With DFT-r2SCAN, we obtain for YScZn (space group Pnma) an electric field gradient Vzz at Y of -0.80 ×10²¹ V/m², a ηQ(Y) of 0.91, an electric field gradient Vzz at Sc of -1.18 ×10²¹ V/m², a ηQ(Sc) of 0.10, a magnitude of CQ(Sc) of 6.28 MHz and a frequency of the uppermost Sc NQR line of 1.34 MHz. With DFT-r2SCAN, we obtain for IrRhPdO6 (space group P-31c, #163) an electric field gradient Vzz at Rh of 0.33 ×10²¹ V/m², a ηQ(Rh) of 0.00, an electric field gradient Vzz at O of -9.99 ×10²¹ V/m², a ηQ(O) of 0.64, a magnitude of CQ(O) of 6.19 MHz and a frequency of the uppermost O NQR line of 1.74 MHz.